Crystal	Symmetry	Theory	Theoretical minimum direct band gap [eV]
orthorhombic CNBr	Pmmn	r2SCAN+D4	5.49
TlRa2Br5	I4/mcm	HSE06	4.69